CdHgS2 (P3m1, trigonal); r²SCAN; electron-phonon coupling λ with 0.1 holes per atom in r2SCAN 0.20; logarithmic mean energy of the phonons that couple with 0.1 holes per atom in r2SCAN 6.9 meV; superconducting temperature by anisotropic theory with 0.1 holes per atom in r2SCAN 0.0 K; superconducting temperature with 0.1 holes per atom in r2SCAN 0.0 K